## non-crystalline HfO2 (OH coverage 6.7 nm⁻²) carrying the Ru(chd)(CO)2* fragment of Ru(chd)(CO)3 → Ru(chd)(CO)2* + CO, H2 adsorbed, 10 Pa gas pressure, 1.19 nm² cell
transition-state theory on r2SCAN+rVV10 results
remark: not checked against measurements; one patch of a glass that a learned potential made
lg θeq for molecular adsorption at 250 °C, with no reactions considered: -7.8